Within r2SCAN molecular dynamics, the recoil ejection of Ru from the surface of bare Ru(10-10) (kick 25° from the outward normal at a random open azimuth to the Ru atom, which has 8 Ru-Ru bonds to the surface and is outermost, 0.92 nm² cell at 0 K, one trajectory after a recoil of 11.24 eV) is found to have a kinetic energy of Ru along the surface normal at t = 12.9 fs of 8.32 eV, a kinetic energy of Ru along the surface normal at t = 25.44 fs of 7.16 eV, a kinetic energy of Ru along the surface normal at t = 41.23 fs of 5.58 eV, a kinetic energy of Ru along the surface normal at t = 56.03 fs of 4.23 eV, a kinetic energy of Ru along the surface normal at t = 75 fs of 2.98 eV and a kinetic energy of Ru along the surface normal at t = 98.89 fs of 1.98 eV.